{"formula": "YAuSn", "sg": "P63mc", "case": "r2SCAN structure", "xc": "HSE06 + Boltzmann transport with a constant mean free path", "remark": "not checked against measurements", "three-axis-averaged transverse orbital Δρ/ρ(0) at Bℓ = 100 T nm (ℓ the mean free path) [%]": 1.8, "three-axis-averaged transverse orbital Δρ/ρ(0) at Bℓ = 1000 T nm (ℓ the mean free path) [%]": 110, "orbital contribution to the longitudinal magnetoresistance at Bλ = 100 T nm, averaged over x, y and z [%]": 0.27, "orbital contribution to the longitudinal magnetoresistance at Bλ = 1000 T nm, averaged over x, y and z [%]": 7.8}